amorphous InGaZnO4 of low density (4.75 g/cm³), O atom (neighbours Ga at 1.83 Å (which has 4 O), Zn at 1.90 Å (3 O), In at 2.10 Å (5 O); 2.88 Å from the defect) at an O vacancy (charge +2; the missing O was bonded to 2 Ga and 1 Zn; nearest metals Ga at 2.5 Å, Ga at 2.9 Å, Zn at 3.0 Å, Ga at 3.6 Å and In at 3.8 Å) | LAK ΔSCF on r2SCAN geometries (remark: not checked against measurements; a learned potential made the glass; without the cell's charged background, about 0.2 eV higher per unit of positive charge) | XPS chemical shift ΔEb of the O 1s level relative to its mean in the defect-free film 0.72 eV